Formula & Symmetry & System & Theory & Remark & Resonance frequency for phonon scattering [THz] \\
\hline
3C-SiC & F-43m, #216 & Sr-for-C substitution (Sr_C), charge +4 & PBEsol (partly with r2SCAN force constants) + T-matrix & not checked against measurements; the defect's scattering is probably a little low; a weak resonance can come from the cell's size; from a small supercell, whose images affect the defect strongly; rough, as an atom is too loosely held to be harmonic & 0.99 \\